HfZrO4 [No. 7], W-Y pair (W_Hf–Y_Hf), polar orthorhombic phase, Hf and Zr in alternate (001) planes, charge -1, spin 1, about C1 symmetry, nucleus: W with 7 O at 2.03 to 2.29 Å, part of the defect and with the most spin | r2SCAN on HSE06 geometries (remark: transition-metal guests' couplings missed their lab check; the orbital term is left out, and may be large; the isotropic part lacks core polarization; in a test radical the isotropic part was over 25% off the all-electron value) | anisotropic ¹⁸³W hyperfine coupling constant b (A∥ = a + 2b) 8.11 MHz
monoclinic HfO2 [No. 14], Sc-W pair (Sc_Hf–W_Hf), charge -1, spin 1, about C1 symmetry, nucleus: W with 7 O at 1.99 to 2.21 Å, part of the defect and with the most spin | DD-PBE0 on HSE06 geometries (remark: transition-metal guests' couplings missed their lab check; the orbital term is left out, and may be large; the isotropic part lacks core polarization) | anisotropic ¹⁸³W hyperfine coupling constant b (A∥ = a + 2b) 10.2 MHz